Computed values

cubic GaAs, pair made of a H interstitial and a missing As atom, charge +1, spin 1/2, about Cs symmetry, nucleus: As with 4 Ga at 2.44 to 2.46 Å, 2.46 Å from the atom with the most spin by DD-PBE0 on HSE06 geometries (remark: this charge is never the stable one; the isotropic part lacks core polarization) => ⁷⁵As isotropic hfcc 99.2 MHz, b(⁷⁵As) (anisotropic hf term, A∥ = a + 2b) 21.4 MHz